Relaxed structures from a DFT study of RuCp2 adsorbed on Pt(111), with a quarter layer of O in fcc hollows (2×2)

They can include metastable forms and reference structures, such as a clean host or a free molecule. Learned potentials proposed many of the starting structures, and made any amorphous part.

A slab (C10H10O4Pt64Ru), relaxed in r2SCAN+rVV10 with the first 32 atoms held:
89
Lattice="11.1024 0 0 -5.5512 9.615 0 0 0 29" pbc="T T F"
Pt 0 1.603 5
Pt 2.776 1.603 5
Pt 5.551 1.603 5
Pt 8.327 1.603 5
Pt -1.388 4.006 5
Pt 1.388 4.006 5
Pt 4.163 4.006 5
Pt 6.939 4.006 5
Pt -2.776 6.41 5
Pt 0 6.41 5
Pt 2.776 6.41 5
Pt 5.551 6.41 5
Pt -4.163 8.814 5
Pt -1.388 8.814 5
Pt 1.388 8.814 5
Pt 4.163 8.814 5
Pt 1.388 0.801 7.266
Pt 4.163 0.801 7.266
Pt 6.939 0.801 7.266
Pt 9.715 0.801 7.266
Pt 0 3.205 7.266
Pt 2.776 3.205 7.266
Pt 5.551 3.205 7.266
Pt 8.327 3.205 7.266
Pt -1.388 5.609 7.266
Pt 1.388 5.609 7.266
Pt 4.163 5.609 7.266
Pt 6.939 5.609 7.266
Pt -2.776 8.012 7.266
Pt 0 8.012 7.266
Pt 2.776 8.012 7.266
Pt 5.551 8.012 7.266
Pt -1.35 2.374 9.486
Pt 4.202 2.375 9.494
Pt -2.747 4.791 9.507
Pt 0.045 4.789 9.487
Pt 2.803 4.793 9.5
Pt 5.59 4.787 9.497
Pt -4.127 7.187 9.498
Pt 1.425 7.21 9.525
Pt -5.524 9.598 9.498
Pt -2.731 9.595 9.494
Pt 0.046 9.588 9.543
Pt 2.795 9.585 9.522
Pt 1.43 2.379 9.622
Pt 6.974 2.387 9.626
Pt -1.355 7.189 9.626
Pt 4.204 7.187 9.625
Pt -1.332 3.974 11.726
Pt 4.217 3.98 11.736
Pt -4.113 8.779 11.736
Pt 2.777 1.601 11.848
Pt 8.343 1.617 11.815
Pt -0.002 6.389 11.813
Pt 2.871 6.4 11.847
Pt 5.557 6.406 11.843
Pt 4.22 8.74 11.836
Pt 0.106 1.606 11.86
Pt 5.632 1.623 11.862
Pt 1.438 3.911 11.859
Pt 6.985 3.928 11.871
Pt -2.684 6.409 11.871
Pt -1.363 8.732 11.864
Pt 1.415 8.8 11.915
O 4.205 0.777 13.02
O 9.774 0.781 13.009
O 1.436 5.565 13.009
O 6.986 5.582 13.027
H 2.501 8.221 13.92
C 1.358 8.84 13.969
H 5.102 7.624 14.442
H 7.827 1.22 14.523
H 0.172 6.989 14.515
C 7.219 0.381 14.825
C 0.551 7.952 14.82
H 3.557 5.529 15.116
C 4.591 7.499 15.389
C 3.757 6.388 15.741
Ru 2.524 8.19 15.697
C 6.62 0.192 16.089
C 0.384 8.553 16.086
C 4.589 8.428 16.46
H 5.109 9.374 16.475
H 6.684 0.877 16.921
H -0.161 8.127 16.915
C 3.243 6.635 17.047
C 3.749 7.9 17.488
H 2.58 5.989 17.601
H 3.527 8.377 18.43

A slab (C10H10O4Pt64Ru), relaxed in r2SCAN+rVV10 with the first 32 atoms held:
89
Lattice="11.1024 0 0 -5.5512 9.615 0 0 0 29" pbc="T T F"
Pt 0 1.603 5
Pt 2.776 1.603 5
Pt 5.551 1.603 5
Pt 8.327 1.603 5
Pt -1.388 4.006 5
Pt 1.388 4.006 5
Pt 4.163 4.006 5
Pt 6.939 4.006 5
Pt -2.776 6.41 5
Pt 0 6.41 5
Pt 2.776 6.41 5
Pt 5.551 6.41 5
Pt -4.163 8.814 5
Pt -1.388 8.814 5
Pt 1.388 8.814 5
Pt 4.163 8.814 5
Pt 1.388 0.801 7.266
Pt 4.163 0.801 7.266
Pt 6.939 0.801 7.266
Pt 9.715 0.801 7.266
Pt 0 3.205 7.266
Pt 2.776 3.205 7.266
Pt 5.551 3.205 7.266
Pt 8.327 3.205 7.266
Pt -1.388 5.609 7.266
Pt 1.388 5.609 7.266
Pt 4.163 5.609 7.266
Pt 6.939 5.609 7.266
Pt -2.776 8.012 7.266
Pt 0 8.012 7.266
Pt 2.776 8.012 7.266
Pt 5.551 8.012 7.266
Pt -1.352 2.373 9.489
Pt 4.201 2.377 9.489
Pt -2.745 4.79 9.506
Pt 0.044 4.792 9.493
Pt 2.802 4.795 9.503
Pt 5.591 4.787 9.498
Pt -4.126 7.185 9.499
Pt 1.427 7.207 9.536
Pt -5.524 9.6 9.496
Pt -2.735 9.598 9.487
Pt 0.047 9.584 9.53
Pt 2.796 9.582 9.526
Pt 1.426 2.386 9.621
Pt 6.979 2.384 9.624
Pt -1.351 7.181 9.626
Pt 4.205 7.182 9.626
Pt -1.336 3.971 11.732
Pt 4.221 3.973 11.736
Pt -4.111 8.781 11.731
Pt 2.772 1.606 11.842
Pt 5.635 1.608 11.834
Pt 8.337 1.608 11.832
Pt -0.006 6.385 11.845
Pt -1.361 8.734 11.828
Pt 4.228 8.737 11.827
Pt 0.104 1.61 11.857
Pt 1.436 3.919 11.865
Pt 6.986 3.925 11.865
Pt -2.684 6.407 11.872
Pt 2.879 6.391 11.865
Pt 5.558 6.405 11.855
Pt 1.436 8.756 11.918
O 4.202 0.774 13.007
O 9.779 0.778 13.007
O 1.439 5.567 13.02
O 6.99 5.575 13.028
H 6.907 0.37 13.909
C 1.428 8.688 13.975
H 5.762 2.837 14.498
H -0.755 8.423 14.514
H 3.621 8.663 14.539
C 0.276 8.352 14.825
C 2.601 8.479 14.837
H 8.425 2.78 14.895
C 6.255 2.506 15.403
C 7.676 2.467 15.609
Ru 6.902 0.426 15.687
C 0.741 7.957 16.098
C 2.168 8.035 16.105
C 5.618 2 16.565
H 4.554 1.885 16.701
C 7.908 1.938 16.911
H 0.118 7.66 16.928
H 2.81 7.806 16.942
H 8.873 1.775 17.365
C 6.638 1.638 17.496
H 6.478 1.202 18.47

A slab (C10H10O4Pt64Ru), relaxed in r2SCAN+rVV10 with the first 32 atoms held:
89
Lattice="11.1024 0 0 -5.5512 9.615 0 0 0 29" pbc="T T F"
Pt 0 1.603 5
Pt 2.776 1.603 5
Pt 5.551 1.603 5
Pt 8.327 1.603 5
Pt -1.388 4.006 5
Pt 1.388 4.006 5
Pt 4.163 4.006 5
Pt 6.939 4.006 5
Pt -2.776 6.41 5
Pt 0 6.41 5
Pt 2.776 6.41 5
Pt 5.551 6.41 5
Pt -4.163 8.814 5
Pt -1.388 8.814 5
Pt 1.388 8.814 5
Pt 4.163 8.814 5
Pt 1.388 0.801 7.266
Pt 4.163 0.801 7.266
Pt 6.939 0.801 7.266
Pt 9.715 0.801 7.266
Pt 0 3.205 7.266
Pt 2.776 3.205 7.266
Pt 5.551 3.205 7.266
Pt 8.327 3.205 7.266
Pt -1.388 5.609 7.266
Pt 1.388 5.609 7.266
Pt 4.163 5.609 7.266
Pt 6.939 5.609 7.266
Pt -2.776 8.012 7.266
Pt 0 8.012 7.266
Pt 2.776 8.012 7.266
Pt 5.551 8.012 7.266
Pt -1.35 2.376 9.494
Pt 4.208 2.375 9.499
Pt -2.744 4.788 9.512
Pt 0.045 4.785 9.5
Pt 2.81 4.788 9.51
Pt 5.597 4.784 9.501
Pt -4.121 7.179 9.501
Pt 1.43 7.182 9.502
Pt -5.518 9.59 9.505
Pt -2.729 9.59 9.499
Pt 0.034 9.594 9.512
Pt 2.82 9.591 9.498
Pt 1.437 2.38 9.613
Pt 6.978 2.378 9.62
Pt -1.342 7.184 9.623
Pt 4.207 7.178 9.62
Pt -1.327 3.971 11.737
Pt 4.225 3.968 11.736
Pt -4.098 8.772 11.734
Pt 1.45 8.775 11.737
Pt 0.107 1.598 11.836
Pt 2.785 1.598 11.845
Pt 8.328 1.597 11.844
Pt 5.655 1.599 11.876
Pt 1.443 3.911 11.867
Pt 6.992 3.911 11.875
Pt -2.666 6.407 11.878
Pt 0.008 6.404 11.857
Pt 2.883 6.403 11.877
Pt 5.56 6.4 11.857
Pt -1.331 8.718 11.874
Pt 4.217 8.711 11.862
O 4.215 0.765 13.011
O 9.774 0.763 12.984
O 1.443 5.567 13.012
O 6.999 5.573 13.009
H 1.339 0.17 14.113
H -0.721 3.306 14.14
H 8.227 1.883 14.926
H 4.715 8.378 14.868
C -4.527 9.595 15.133
C -1 3.083 15.165
C 5.424 8.852 15.532
C 8.963 2.329 15.58
Ru -0.321 1.302 16.243
C 1.69 0.444 16.305
H 2.595 1.031 16.326
C -0.28 3.487 16.328
H 0.626 4.072 16.337
C 8.977 2.265 17.006
C 5.374 8.858 16.958
C -4.606 9.604 17.436
C -0.976 2.98 17.468
H 8.249 1.765 17.625
H 4.622 8.383 17.568
H 1.184 0.178 18.472
H -0.684 3.109 18.499

A slab (C10H10O4Pt64Ru), relaxed in r2SCAN+rVV10 with the first 32 atoms held:
89
Lattice="11.1024 0 0 -5.5512 9.615 0 0 0 29" pbc="T T F"
Pt 0 1.603 5
Pt 2.776 1.603 5
Pt 5.551 1.603 5
Pt 8.327 1.603 5
Pt -1.388 4.006 5
Pt 1.388 4.006 5
Pt 4.163 4.006 5
Pt 6.939 4.006 5
Pt -2.776 6.41 5
Pt 0 6.41 5
Pt 2.776 6.41 5
Pt 5.551 6.41 5
Pt -4.163 8.814 5
Pt -1.388 8.814 5
Pt 1.388 8.814 5
Pt 4.163 8.814 5
Pt 1.388 0.801 7.266
Pt 4.163 0.801 7.266
Pt 6.939 0.801 7.266
Pt 9.715 0.801 7.266
Pt 0 3.205 7.266
Pt 2.776 3.205 7.266
Pt 5.551 3.205 7.266
Pt 8.327 3.205 7.266
Pt -1.388 5.609 7.266
Pt 1.388 5.609 7.266
Pt 4.163 5.609 7.266
Pt 6.939 5.609 7.266
Pt -2.776 8.012 7.266
Pt 0 8.012 7.266
Pt 2.776 8.012 7.266
Pt 5.551 8.012 7.266
Pt -1.354 2.411 9.511
Pt 4.203 2.387 9.504
Pt -2.718 4.771 9.546
Pt 5.577 4.774 9.497
Pt 1.417 7.165 9.534
Pt 6.959 7.166 9.486
Pt -5.532 9.586 9.474
Pt -2.744 9.597 9.486
Pt 0.033 9.597 9.509
Pt 2.802 9.601 9.483
Pt 1.435 2.377 9.598
Pt 6.975 2.388 9.627
Pt 0.051 4.786 9.55
Pt 2.775 4.781 9.573
Pt -1.376 7.195 9.598
Pt 4.18 7.161 9.601
Pt 0.082 1.571 11.743
Pt -4.135 8.768 11.717
Pt 2.768 1.591 11.811
Pt 8.332 1.609 11.843
Pt 4.185 3.983 11.775
Pt -2.713 6.422 11.817
Pt 0.081 6.388 11.849
Pt 5.503 6.399 11.824
Pt -1.363 8.736 11.811
Pt 4.175 8.699 11.777
Pt 1.44 8.76 11.751
Pt 5.648 1.609 11.873
Pt 6.979 3.931 11.87
Pt -1.289 4.025 11.915
Pt 1.468 3.976 12.046
Pt 2.776 6.339 12.021
O 9.767 0.744 12.974
O 4.211 0.768 13.003
O 6.957 5.592 13.013
C -0.665 4.049 13.891
O -0.001 6.48 13.888
H 0.862 2.45 14.023
C 0.757 3.537 13.967
H 4.553 7.857 14.106
H -1.367 3.374 14.396
C -0.609 5.389 14.63
Ru 1.939 6.341 14.676
H 2.402 9.34 14.664
C 3.828 7.647 14.879
H -1.586 5.726 14.985
C 1.409 4.238 15.082
C 2.688 8.431 15.171
H 2.214 3.756 15.626
C 0.493 5.166 15.656
H 4.634 5.753 15.744
C 3.872 6.515 15.738
C 1.991 7.788 16.245
C 2.751 6.619 16.613
H 0.363 5.37 16.712
H 1.095 8.146 16.729
H 2.513 5.93 17.41

A slab (C10H10O4Pt64Ru), relaxed in rev-vdW-DF2 with the first 32 atoms held:
89
Lattice="11.1835 0 0 -5.5917 9.6852 0 0 0 29.2117" pbc="T T F"
Pt 0 1.615 5.037
Pt 2.796 1.615 5.037
Pt 5.591 1.615 5.037
Pt 8.388 1.615 5.037
Pt -1.398 4.035 5.037
Pt 1.398 4.035 5.037
Pt 4.193 4.035 5.037
Pt 6.99 4.035 5.037
Pt -2.796 6.457 5.037
Pt 0 6.457 5.037
Pt 2.796 6.457 5.037
Pt 5.592 6.457 5.037
Pt -4.193 8.878 5.037
Pt -1.398 8.878 5.037
Pt 1.398 8.878 5.037
Pt 4.193 8.878 5.037
Pt 1.398 0.807 7.319
Pt 4.193 0.807 7.319
Pt 6.99 0.807 7.319
Pt 9.786 0.807 7.319
Pt 0 3.228 7.319
Pt 2.796 3.228 7.319
Pt 5.592 3.228 7.319
Pt 8.388 3.228 7.319
Pt -1.398 5.65 7.319
Pt 1.398 5.65 7.319
Pt 4.193 5.65 7.319
Pt 6.99 5.65 7.319
Pt -2.796 8.07 7.319
Pt 0 8.07 7.319
Pt 2.796 8.07 7.319
Pt 5.592 8.07 7.319
Pt 5.603 9.66 9.54
Pt -1.373 2.432 9.577
Pt 4.226 2.412 9.571
Pt -2.747 4.811 9.613
Pt 0.042 4.827 9.612
Pt 2.79 4.825 9.639
Pt 5.612 4.816 9.567
Pt 1.421 7.224 9.602
Pt 7 7.224 9.554
Pt -2.772 9.673 9.552
Pt 0.026 9.673 9.578
Pt 2.815 9.677 9.551
Pt 1.436 2.401 9.66
Pt 7.017 2.412 9.695
Pt 4.201 7.218 9.671
Pt -1.394 7.254 9.66
Pt 0.074 1.59 11.823
Pt -4.176 8.842 11.798
Pt 1.44 8.83 11.835
Pt 2.781 1.613 11.891
Pt 8.383 1.629 11.924
Pt 4.204 4.025 11.857
Pt 0.064 6.447 11.92
Pt -2.746 6.476 11.894
Pt 5.535 6.454 11.912
Pt -1.386 8.813 11.891
Pt 4.198 8.774 11.855
Pt 5.677 1.629 11.954
Pt 7.022 3.97 11.952
Pt -1.301 4.062 11.99
Pt 1.468 4.018 12.102
Pt 2.784 6.398 12.118
O 4.232 0.783 13.1
O 9.831 0.762 13.067
O 7.001 5.639 13.111
C 0.776 3.602 14.048
C -0.657 4.091 13.978
O -0.039 6.544 13.983
H 0.899 2.509 14.118
H 4.5 8.016 14.223
H -1.355 3.395 14.478
C -0.625 5.429 14.727
H 2.304 9.485 14.737
Ru 1.899 6.467 14.768
C 3.762 7.803 14.994
H -1.613 5.75 15.091
C 1.433 4.328 15.152
C 2.597 8.576 15.258
H 2.261 3.861 15.689
C 0.492 5.23 15.744
H 4.595 5.932 15.908
C 3.814 6.687 15.877
C 1.895 7.936 16.335
C 2.67 6.781 16.731
H 0.356 5.41 16.812
H 0.978 8.287 16.802
H 2.432 6.098 17.544

A slab (C10H10O4Pt64Ru), relaxed in vdW-DF2 with the first 32 atoms held:
89
Lattice="11.6431 0 0 -5.8215 10.0832 0 0 0 30.4123" pbc="T T F"
Pt 0 1.681 5.244
Pt 2.911 1.681 5.244
Pt 5.821 1.681 5.244
Pt 8.732 1.681 5.244
Pt -1.456 4.201 5.244
Pt 1.456 4.201 5.244
Pt 4.366 4.201 5.244
Pt 7.277 4.201 5.244
Pt -2.911 6.722 5.244
Pt 0 6.722 5.244
Pt 2.911 6.722 5.244
Pt 5.821 6.722 5.244
Pt -4.366 9.243 5.244
Pt -1.456 9.243 5.244
Pt 1.456 9.243 5.244
Pt 4.366 9.243 5.244
Pt 1.456 0.84 7.62
Pt 4.366 0.84 7.62
Pt 7.277 0.84 7.62
Pt 10.188 0.84 7.62
Pt 0 3.361 7.62
Pt 2.911 3.361 7.62
Pt 5.821 3.361 7.62
Pt 8.732 3.361 7.62
Pt -1.456 5.882 7.62
Pt 1.456 5.882 7.62
Pt 4.366 5.882 7.62
Pt 7.277 5.882 7.62
Pt -2.911 8.402 7.62
Pt 0 8.402 7.62
Pt 2.911 8.402 7.62
Pt 5.821 8.402 7.62
Pt 8.754 0.001 9.937
Pt 7.276 7.508 9.94
Pt -2.889 10.074 9.935
Pt 5.821 10.052 9.919
Pt -1.429 2.544 9.979
Pt 4.402 2.517 9.964
Pt -2.848 5.008 10.028
Pt 0.041 5.023 10.008
Pt 2.896 5.023 10.048
Pt 5.847 5.016 9.965
Pt 1.474 7.509 10.004
Pt 0.024 10.08 9.965
Pt 1.5 2.513 10.056
Pt 7.31 2.524 10.089
Pt -1.45 7.548 10.06
Pt 4.352 7.487 10.079
Pt 0.102 1.662 12.293
Pt 4.377 4.199 12.347
Pt 4.349 9.083 12.345
Pt -4.36 9.197 12.259
Pt 1.496 9.214 12.291
Pt 2.862 1.693 12.391
Pt 0.103 6.729 12.424
Pt -2.842 6.772 12.394
Pt -1.45 9.149 12.385
Pt 5.95 1.735 12.49
Pt 8.704 1.741 12.464
Pt 7.325 4.111 12.485
Pt 5.708 6.74 12.463
Pt -1.307 4.27 12.556
Pt 1.558 4.195 12.658
Pt 2.884 6.655 12.757
O 4.406 0.824 13.522
O 10.237 0.783 13.478
O 7.282 5.883 13.553
C -0.62 4.323 14.582
O -0.038 6.819 14.573
H 0.959 2.763 14.736
C 0.825 3.842 14.665
H 4.318 8.819 14.962
H -1.312 3.625 15.068
C -0.607 5.671 15.336
Ru 1.923 6.83 15.437
H 1.975 9.925 15.622
H -1.587 5.978 15.703
C 3.655 8.461 15.73
C 1.465 4.585 15.778
C 2.412 9.053 16.082
H 2.297 4.143 16.311
C 0.517 5.481 16.363
H 4.746 6.665 16.511
C 3.879 7.304 16.544
C 1.839 8.266 17.14
H 0.378 5.654 17.424
C 2.766 7.194 17.438
H 0.915 8.472 17.656
H 2.651 6.454 18.215

A slab (O4Pt64), relaxed in vdW-DF2 with the first 32 atoms held:
68
Lattice="11.6431 0 0 -5.8215 10.0832 0 0 0 30.4123" pbc="T T F"
Pt 0 1.681 5.244
Pt 2.911 1.681 5.244
Pt 5.821 1.681 5.244
Pt 8.732 1.681 5.244
Pt -1.456 4.201 5.244
Pt 1.456 4.201 5.244
Pt 4.366 4.201 5.244
Pt 7.277 4.201 5.244
Pt -2.911 6.722 5.244
Pt 0 6.722 5.244
Pt 2.911 6.722 5.244
Pt 5.821 6.722 5.244
Pt -4.366 9.243 5.244
Pt -1.456 9.243 5.244
Pt 1.456 9.243 5.244
Pt 4.366 9.243 5.244
Pt 1.456 0.84 7.62
Pt 4.366 0.84 7.62
Pt 7.277 0.84 7.62
Pt 10.188 0.84 7.62
Pt 0 3.361 7.62
Pt 2.911 3.361 7.62
Pt 5.821 3.361 7.62
Pt 8.732 3.361 7.62
Pt -1.456 5.882 7.62
Pt 1.456 5.882 7.62
Pt 4.366 5.882 7.62
Pt 7.277 5.882 7.62
Pt -2.911 8.402 7.62
Pt 0 8.402 7.62
Pt 2.911 8.402 7.62
Pt 5.821 8.402 7.62
Pt 2.933 5.013 9.93
Pt 1.485 2.443 10.03
Pt -1.427 2.479 9.959
Pt 4.399 2.475 9.954
Pt -2.888 5.002 9.959
Pt 0.026 5.043 9.975
Pt 5.863 5.014 9.966
Pt -4.335 7.526 9.966
Pt 1.448 7.547 9.961
Pt 4.421 7.552 10.03
Pt -2.86 10.031 10.015
Pt -0.011 10.037 10.014
Pt 2.902 10.036 10.016
Pt 5.806 10.062 9.957
Pt 7.309 2.479 10.062
Pt -1.455 7.543 10.088
Pt -1.383 4.102 12.321
Pt 4.394 4.168 12.306
Pt 2.911 6.63 12.327
Pt -4.454 9.243 12.273
Pt 5.95 1.663 12.428
Pt 2.877 1.755 12.429
Pt 1.513 4.173 12.365
Pt -2.798 6.662 12.363
Pt 1.538 9.251 12.356
Pt 0.17 1.715 12.502
Pt 8.715 1.709 12.454
Pt 7.301 4.046 12.496
Pt 0.073 6.483 12.495
Pt 5.725 6.707 12.467
Pt 4.354 9.03 12.529
Pt -1.775 9.076 12.804
O 10.254 0.787 13.496
O 4.398 0.904 13.548
O 7.316 5.833 13.508
O 0.081 8.307 13.477
